Calculated properties

formula	space group	case	method	remark	result
TaCoNiAl5	Pmm2	-	SOGGA11	-	electronic density of states near the Fermi level (within about 0.2 eV) 0.511 states/eV per atom
AgNiCo₃Nb	R3m, No. 160	at p = 4 GPa	r2SCAN meta-GGA	-	unit-cell edge length a 4.672 angstrom; c 11.90 angstrom; ρ 9.661 g/cm3; avg. NN distance rNN 2.470 angstrom; shortest Ni–X distance (X in the first shell) 2.391 angstrom; longest Ni–X distance (X = first-shell neighbor) 2.407 angstrom
BiNa₂LaS₄	P-1, No. 2	uniaxial strain ∥ [001]: -3%, transverse dimensions constant	r2SCAN meta-GGA	-	directionally averaged hole effective mass (harmonic mean) 1.016 m_e; strain energy per atom 6.126 meV per atom; longitudinal stress in uniaxial tension (+) or compression (−) -2.757 GPa
FeRu₂LaO₆	R3, No. 146	-	r2SCAN meta-GGA	-	magnetization M 0.7 μB per atom
Hf2TeSe6	P-31m	-	r2SCAN+D3(BJ)	-	ρ 6.763 g/cm3; avg. NN distance rNN 2.685 angstrom; unit-cell edge length a 6.640 angstrom; c 6.163 angstrom; average distance from the Hf site to its 6 nearest neighbors 2.674 angstrom
Al₂Cu₂AgRh₃	Pmmm, No. 47	+1.6% uniaxial strain parallel to [010]	HSE06 hybrid DFT	-	calculated Eg 0.0 eV
C₈H₆CrS₄	P-1, No. 2	-	r2SCAN+rVV10	doubtful	c 11.82 angstrom
Cs2SnF6	Fm-3m	-	r2SCAN meta-GGA	-	calculated Eg 6.7 eV